{"formula": "B7N5Sb2", "sg": "I-4m2", "xc": "PBEsol", "density of states within about 0.4 eV of the Fermi level [states/eV per atom]": 0.175}
{"formula": "NaAg2InCl6", "sg": "R3", "case": "-1.5% biaxial strain in the (0001) plane", "xc": "r2SCAN", "remark": "without LO-TO splitting", "top optical phonon [cm⁻¹]": 275}